Computed values

When Na2Zn2SiSe (space group P4mm) is calculated with PBE (remark: doubtful: the gap is so narrow that the bands may be inverted), the electron effective mass m* is 0.13 m_0.
When InGa3N4 (space group Pc, No. 7) is calculated with PBE, the electron effective mass m* is 0.11 m_0.
We ran PBE+D3(BJ) on Ge2SiN4 (space group Cc, No. 9) (-1.5% equibiaxial strain in (001), other strain components zero) and found that its electron effective mass m* is 0.32 m_0.
We ran rSCAN on Ba2ZrSnO6 (space group P4/mmm, No. 123) (+1% equibiaxial strain in (001), other strain components zero) and found that its electron effective mass m* is 0.32 m_0.
We ran r²SCAN on TaNb2SbO10 (space group Pm, No. 6) and found that its electron effective mass m* is 0.69 m_0.
When YSc2GaN4 (space group P4/mmm, No. 123) (biaxially strained by -1.5% in the (001) plane) is calculated with PBE (remark: doubtful: the gap is so narrow that the bands may be inverted), the electron effective mass m* is 0.19 m_0.
When InScAlN3 (space group P3m1, No. 156) is calculated with r²SCAN, the electron effective mass m* is 0.28 m_0.
We ran PBEsol on InScB2S6 (space group R-3, No. 148) and found that its electron effective mass m* is 0.78 m_0.
We ran rev-vdW-DF2 on CaSnCl4 (space group P4/nmm) (at 4 GPa) and found that its electron effective mass m* is 0.52 m_0.
We ran PBEsol on NdOBr (space group Cmme) (+0.75% uniaxial strain along [100]) (remark: doubtful: the gap is so narrow that the bands may be inverted) and found that its electron effective mass m* is 4.93 m_0.
When C (space group Ia-3) is calculated with r²SCAN, the electron effective mass m* is 0.41 m_0. Experimentally, C (diamond, Fd-3m) has an electron mass of 0.386 m_e (single crystal, conductivity, time-resolved cyclotron resonance).
We ran r²SCAN on InAlSb2 (space group R3m, No. 160) (uniaxial ε_[0001] = -3%, ε⊥ = 0) and found that its electron effective mass m* is 0.14 m_0.
When a 2D form of InGaS2 (keeping the InGaSe2 lattice) is calculated with PBE, the electron effective mass m* is 0.20 m_0.
We ran r²SCAN+rVV10 on TiSi3O8 (space group P3m1, No. 156) (remark: doubtful) and found that its electron effective mass m* is 4.87 m_0.
When GeHfO4 (space group P-6m2, No. 187) is calculated with LAK, the electron effective mass m* is 0.63 m_0.
When YAg2AlH8 (space group I-4) is calculated with PBEsol, the electron effective mass m* is 0.34 m_0.
When Li2TaNbO6 (space group C2, No. 5) is calculated with PBE (remark: doubtful), the electron effective mass m* is 4.09 m_0.
We ran LAK on ScSi2NbO8 (space group I-4m2, No. 119) (biaxially strained by -2.4% in the (110) plane) and found that its electron effective mass m* is 1.93 m_0.
When CaH12O6I2 (space group P321) (on the lattice of CaH12O6Br2) is calculated with LAK, the electron effective mass m* is 0.36 m_0.
When 1T-hafnium disulfide (space group P-3m1, No. 164) is calculated with LDA, the electron effective mass m* is 0.53 m_0.
When SrPbSbI (space group R3m, No. 160) is calculated with GLLB-SC, the electron effective mass m* is 0.34 m_0.
We ran rev-vdW-DF2 on MgTiSe3 (space group P4mm, No. 99) (remark: doubtful) and found that its electron effective mass m* is 0.54 m_0.
When SnHfO2S (space group P4/mmm) (at 2 GPa) is calculated with PBEsol, the electron effective mass m* is 0.11 m_0.
When ZnSiO3 (zinc metasilicate) (space group Pnma, No. 62) is calculated with revPBE+D3(BJ), the electron effective mass m* is 0.30 m_0.